Simulation summary

With HSE06 ΔSCF, we obtain for a Ge atom (bonded to 1 Si at 2.42 Å and 2 Ge at 2.48 to 2.49 Å; 2.0 Å from the defect's centre; 6.1 Å into the Si0.5Ge0.5 from the interface) at a Si vacancy (charge -2; 4.9 Å into the Si0.5Ge0.5 from the interface) in a stack of coherent Si0.5Ge0.5/Si(001) heterostructure with Si0.5Ge0.5 strained to the substrate (remark: atoms' shifts narrowly missed their lab check; one small model of the interface) a core-level Ge 2p binding-energy shift (relative to the mean line inside the Si0.5Ge0.5 without the defect) of -1.16 eV.
With r²SCAN ΔSCF, we obtain for Nb incorporated on the Zr sublattice next to Ge incorporated on the Zr sublattice in m-zirconium oxide (charge +1, atom: Ge with 6 O at 1.86 to 2.15 Å, part of the defect) (remark: such values missed their lab check) a core-level Ge 2p binding-energy shift (relative to Ge on Zr's site at charge 0) of 0.14 eV, an initial-state part of the Ge 2p shift (relative to Ge on Zr's site at charge 0) of 0.15 eV and a final-state (screening) part of the Ge 2p shift (relative to Ge on Zr's site at charge 0) of -0.01 eV.
With PBEsol ΔSCF on r²SCAN geometries, we obtain for Sb on Si's site next to interstitial O in zinc-blende SiGe (space group F-43m) (an ordered alloy, charge -1, atom: Ge with 3 Si at 2.37 to 2.39 Å, 1 Sb at 2.63 Å and 1 O at 2.93 Å, 2.6 Å from the defect) (remark: such values missed their lab check; one k-point can split like atoms by about 0.3 eV) a core-level Ge 2p binding-energy shift (relative to the perfect crystal) of -0.19 eV.
With PBEsol ΔSCF on HSE06 geometries, we obtain for a Ge atom (bonded to 2 Si at 2.36 to 2.38 Å and 2 Ge at 2.42 to 2.43 Å; 3.3 Å from the defect's centre; 7.6 Å into the Si0.5Ge0.5 from the other interface) at interstitial H (charge +1; 8.3 Å into the Si0.5Ge0.5 from the interface) in a stack of SiO2/Si0.5Ge0.5(001) strained to Si (remark: atoms' shifts narrowly missed their lab check; one small model of the interface; the alloy is an ordered stand-in) a core-level Ge 2p binding-energy shift (relative to the mean line inside the Si0.5Ge0.5 without the defect) of 0.36 eV, an initial-state part of the Ge 2p shift (relative to the mean line inside the Si0.5Ge0.5 without the defect) of 0.35 eV and a final-state (screening) part of the Ge 2p shift (relative to the mean line inside the Si0.5Ge0.5 without the defect) of 0.01 eV.
With HSE06 ΔSCF on r²SCAN geometries, we obtain for a substitutional Au atom in diamond-cubic germanium (space group Fd-3m, no. 227) (at the measured lattice, charge -1, atom: Ge with 3 Ge at 2.41 to 2.47 Å and 1 Au at 2.45 Å, 2.5 Å from the defect) (remark: such values missed their lab check; the ground state's spin is unsure; one k-point can split like atoms by about 0.3 eV) a core-level Ge 2p binding-energy shift (relative to the perfect crystal) of -0.40 eV.
Calculations on a Ge atom (bonded to 2 Si at 2.35 Å, 1 P at 2.35 Å and 1 Ge at 2.45 Å; bonded to the added P; 1.8 Å into the Si0.75Ge0.25 from the Si0.75Ge0.25/SiO2 interface at the channel's lower face) at a Si dangling bond (backed by two Ge and one Si) with P in place of the Si (charge 0; 0.5 Å into the Si0.75Ge0.25 from the Si0.75Ge0.25/SiO2 interface at the channel's lower face) in a stack of HfO2/SiO2 dielectric stack on the (001) surface of Si0.75Ge0.25 constrained in plane to the Si lattice constant with r²SCAN ΔSCF on HSE06 geometries (remark: atoms' shifts narrowly missed their lab check; one small model of the interface; the alloy is an ordered stand-in) yield a core-level Ge 2p binding-energy shift (relative to the mean line inside the Si0.75Ge0.25 without the defect) of 0.10 eV.
With HSE06 ΔSCF on r²SCAN geometries, we obtain for the O self-interstitial next to Ge incorporated on the La sublattice in hexagonal lanthanum(III) oxide (charge -1, on the O site with 4 La at 2.37 to 2.45 Å, atom: Ge with 4 O at 1.74 to 1.80 Å, part of the defect) (remark: such values missed their lab check) a core-level Ge 2p binding-energy shift (relative to Ge on La's site at charge +1) of -0.73 eV.
With r²SCAN ΔSCF, we obtain for Ge incorporated on the Si sublattice next to F incorporated on the C sublattice in 4H-carborundum (4H polytype, charge +3, on the C site with 4 Si at 1.88 to 1.90 Å and the Si site with 4 C at 1.89 to 1.90 Å, atom: Ge with 3 C at 1.89 Å and 1 F at 2.36 Å, part of the defect) (remark: such values missed their lab check) a core-level Ge 2p binding-energy shift (relative to Ge on Si's site at charge 0) of 2.04 eV, an initial-state part of the Ge 2p shift (relative to Ge on Si's site at charge 0) of 2.13 eV and a final-state (screening) part of the Ge 2p shift (relative to Ge on Si's site at charge 0) of -0.09 eV.